{"formula": "bixbyite yttrium sesquioxide", "case": "vacant Y site, charge 0, spin 1/2, on the Y site with 6 O at a mean 2.28 Å, about C2 symmetry, nucleus: Y with 6 O at 2.16 to 2.57 Å, 2.57 Å from the atom with the most spin, mean of 2 alike", "xc": "DFT-HSE06", "remark": "the isotropic part lacks core polarization", "⁸⁹Y HFC principal value (smallest in magnitude) [MHz]": 0.67, "intermediate-magnitude principal component of A(⁸⁹Y) [MHz]": 1.33, "largest-magnitude principal value of the ⁸⁹Y hyperfine tensor [MHz]": 1.40}
{"formula": "diamond cubic Si", "sg": "Fd-3m", "case": "interstitial Y, charge +1, spin 1, about C3v symmetry, nucleus: Y with 10 Si at 2.56 to 2.87 Å, part of the defect and with the most spin", "xc": "DFT-HSE06", "remark": "hardly checked against measurements for such a metal; the ground state is unsure; the orbital term is left out, and may be large; the isotropic part lacks core polarization", "⁸⁹Y HFC principal value (smallest in magnitude) [MHz]": -0.24, "intermediate-magnitude principal component of A(⁸⁹Y) [MHz]": -0.24, "largest-magnitude principal value of the ⁸⁹Y hyperfine tensor [MHz]": 1.70}